{"formula": "Rb2AmCl5", "sg": "Pnma", "xc": "r²SCAN+rVV10", "mean Bader basin volume (Rb) [Å³]": 26.3, "mean Bader basin volume (Am) [Å³]": 19.6, "mean Bader basin volume (Cl) [Å³]": 31.8}
{"formula": "V2W3Mo2", "sg": "C2/m", "xc": "DFT (r2SCAN)", "nearest neighbours (V–Mo) [Å]": 2.66, "nearest neighbours (W–Mo) [Å]": 2.66, "nearest neighbours (V–W) [Å]": 2.68}
{"formula": "rhombohedral AgAsP2Se6", "sg": "R-3, #148", "xc": "r²SCAN+rVV10", "electrons per atom (filled shells, Se 4p)": 4.4, "band centre from the valence band top (filled shells, Se 4p) [eV]": -2.94}
{"formula": "tetragonal magnesium nickel carbide (Mg2Ni4C)", "sg": "I41/amd, #141", "xc": "DFT (r2SCAN)", "mean Bader charge (Mg) [e]": 1.57, "mean Bader charge (Ni) [e]": -0.52, "mean Bader charge (C) [e]": -1.07}